Computed values

1. anatase TiO2 (space group I41/amd), Cu on Ti's site, charge +2, spin 5/2, about Cs symmetry, nucleus: Ti with 6 O at 1.83 to 2.32 Å, 3.33 Å from the atom with the most spin: PBEsol on HSE06 geometries (remark: hardly checked against measurements for such a metal; a lower, rearranged state exists) isotropic HFCC of titanium-47 1.14 MHz, titanium-47 axial hyperfine parameter b, defined by A∥ = a + 2b 0.05 MHz